Simulation summary

Q: What does DFT (r2SCAN) give for B₃AlP₃As (Pmm2, no. 25)?
A: The average volume per atom is 14.1 Å^3/atom.

Q: What does PET-MAD-S 1.6 (machine-learned potential) give for NbMo2RuN4 (P3m1)?
A: The average volume per atom is 10.2 Å^3/atom.

Task: estimate the PET-OMAD-S (machine-learned potential) result for In4AlGaAs4Sb2 (P1).
Answer: average volume per atom 28.2 Å^3/atom

Task: estimate the DFT (r2SCAN) result for InGaAs₂ (R3̄m, no. 166).
Answer: average volume per atom 20.9 Å^3/atom

Q: What does rSCAN give for Al₂GaP₃ (P3m1, no. 156) (under uniaxial strain of +1% in the [0001] direction)?
A: The average volume per atom is 20.6 Å^3/atom.

Task: estimate the hybrid DFT (HSE06) result for SrS₃ (Aea2, no. 41).
Answer: average volume per atom 25.4 Å^3/atom

Task: estimate the HSE06+D3(BJ) result for Zr₂SSeTe₂ (P3m1, no. 156).
Answer: average volume per atom 25.3 Å^3/atom

Task: estimate the PET-MAD-S 1.6 (machine-learned potential) result for Rh₃Pt (Pm3̄m, no. 221).
Answer: average volume per atom 14.1 Å^3/atom

Task: estimate the MACE-MPA-0 (machine-learned potential) result for ZnHg₃Y₄ (P4/mmm, no. 123) (P = 8 GPa).
Answer: average volume per atom 22.8 Å^3/atom

Q: What does PET-OMAD-S (machine-learned potential) give for AlGaHf (P6̄m2, no. 187)?
A: The average volume per atom is 17.0 Å^3/atom.

Q: What does DFT (r2SCAN) give for In₂Rh₄Nb₃Ta (Amm2, no. 38)?
A: The average volume per atom is 16.9 Å^3/atom.

Q: What does hybrid DFT (HSE06) give for LiZrIrPb (F-43m)?
A: The average volume per atom is 17.3 Å^3/atom.